With GGA-PBEsol, we obtain for the ScTaFe2 (110) surface (Fm-3m) (6.4 Å film) (remark: doubtful) a mean nearest-neighbor separation of 2.531 angstrom, a vertical distance between the film's topmost and bottommost nuclei of 4.789 angstrom and a shortest nearest-neighbor distance of 2.460 angstrom.